Q: What does r²SCAN+rVV10 give for Ca2InAlSe5 (space group Cmc21)?
A: The m_h* along c is 0.81 m0, the m_h* along a is 1.6 m0 and the m_h* along b is 5.1 m0.